Simulation summary

CdO [Fm-3m], Hg substituting for Cd, 1 in 16 by SCAN -> density of states within about 0.4 eV of the Fermi level 0.164 states/eV per atom
hexagonal Lu-Th-Al compound LuThAl<sub>6</sub> [P-6m2] by DFT-r2SCAN -> density of states within about 0.4 eV of the Fermi level 0.286 states/eV per atom, shear modulus (Hill average) 49.73 GPa, Young's modulus (Hill average) 124.6 GPa, Poisson's ratio (Hill average) 0.253, longitudinal speed of sound in a polycrystal 5.050 km/s, transverse speed of sound in a polycrystal 2.903 km/s